Simulation summary

| Compound | Space group | Case | Method | Remark | Hydrogen–zirconium bond distance in the defect center [angstrom] |
|---|---|---|---|---|---|
| ordered Hf0.5Zr0.5O2 | Pc | gallium-on-hafnium substitution complexed with a hydrogen interstitial defect (Ga_Hf–H_i), orthorhombic (polar), alternately stacked (001) planes of Hf and Zr, defect charge -2, C1 point symmetry | PBEsol at r²SCAN's lattice | the structure may be metastable in r2SCAN | 1.973 |